{"compound": "Be1 Hg2 Te3", "space_group": "Cmc21, #36", "system": "(010) slab, Te-terminated, with Be beneath, from the bulk band edges", "method": "r²SCAN+rVV10", "electron affinity [eV]": 4.3}
{"compound": "Mn2 S6 Ti1", "space_group": "P-3m1, #164", "system": "(0001) slab, S-terminated, with Mn, S and S beneath, from the bulk band edges", "method": "HSE06", "electron affinity [eV]": 5.6}
{"compound": "Ge1 O4 Si1", "space_group": "I-4, #82", "system": "(112) slab, O-terminated, with GeSi beneath, from the bulk band edges", "method": "r²SCAN", "electron affinity [eV]": 3.4}
{"compound": "Bi1 Ca1 O5 V1", "space_group": "Pbca, #61", "system": "(011) slab, O-terminated, with O, CaV, O, O and BiO2 beneath, from the bulk band edges", "method": "r²SCAN", "electron affinity [eV]": 3.2}
{"compound": "S11 Ta2 Tl4", "space_group": "P-1, #2", "system": "(001) slab, S-terminated, with Tl beneath, from the bulk band edges", "method": "HSE06", "electron affinity [eV]": 3.2}
{"compound": "K1 O3", "space_group": "I4/mcm, #140", "system": "(211) slab, O-terminated, with 2 K beneath, from the bulk band edges", "method": "r²SCAN", "electron affinity [eV]": 3.7}
{"compound": "Ba3Zr2S7", "space_group": "I4/mmm", "system": "(100) surface, ending in Ba3Zr2S7 over Ba3Zr2S7, from the bulk band edges", "method": "r²SCAN+rVV10", "electron affinity [eV]": 4.2}
{"compound": "Al3 N1 O3", "space_group": "Pnma, #62", "system": "(100) slab, terminated by half a plane of AlON, with Al2O2, AlON and Al2O2 beneath, from the bulk band edges", "method": "r²SCAN", "electron affinity [eV]": 2.3}
{"compound": "Cs2 Pd1 Sb2", "space_group": "Cmcm, #63", "system": "(110) slab, Cs-terminated, with Sb and Cs beneath, from the bulk band edges", "method": "r²SCAN+rVV10", "electron affinity [eV]": 1.7}
{"compound": "Al4 In1 Sb5", "space_group": "Imm2, #44", "system": "(010) slab, AlSb-terminated, with InSb beneath, from the bulk band edges", "method": "r²SCAN+rVV10", "electron affinity [eV]": 3.6}
{"compound": "B2 Ca1 O8 Si2", "space_group": "P-1, #2", "system": "(1-10) slab, terminated by 2 B, with CaO4 beneath, from the bulk band edges", "method": "HSE06", "electron affinity [eV]": -0.8}
{"compound": "Ca2 Cr1 Nb1 O6", "space_group": "P21/c, #14", "system": "(10-1) slab, terminated by 2 O, with O beneath, from the bulk band edges", "method": "HSE06", "electron affinity [eV]": 2.7}
{"compound": "Cs3NaPt2(CN)8·3H2O", "space_group": "C2/c", "system": "(010) surface, ending in Pt2C8N6 over 2 N, from the bulk band edges", "method": "HSE06", "electron affinity [eV]": 3.8}
{"compound": "Cu2 O3 Sr1", "space_group": "Cmmm, #65", "system": "(001) slab, terminated by half a plane of Sr, with Cu2O3 beneath, from the bulk band edges", "method": "r²SCAN", "electron affinity [eV]": 0.9}
{"compound": "MgBeTe2", "space_group": "I-42d", "system": "(101) surface, ending in half a plane of Te over Be, from the bulk band edges", "method": "r²SCAN+rVV10", "electron affinity [eV]": 4.0}
{"compound": "Mo1 Se8 W3", "space_group": "P-6m2, #187", "system": "(0001) slab, Se-terminated, with W, Se, Se, W, Se, Se and W beneath, from the bulk band edges", "method": "r²SCAN+rVV10", "electron affinity [eV]": 4.0}